First-principles data

Calculations on orthorhombic CaSnO2 (space group No. 51) with SCAN yield a harmonic mean of the directional hole effective masses of 0.466 m0.
With SevenNet-l3i5 (machine-learned potential), we obtain for tetragonal CoFe2Pt (space group No. 123) (remark: not the ground state) an average volume per atom of 12 A^3/atom.
With SevenNet-l3i5 (machine-learned potential), we obtain for CSiO4 (space group Cmmm) (remark: without LO-TO splitting) a highest-frequency Γ mode without LO–TO splitting of 1782 cm-1.
Calculations on rhombohedral Ba2LaTaO6 (space group No. 148) with DFT-PBE yield a formation energy from the elements of -3.1 eV atom⁻¹.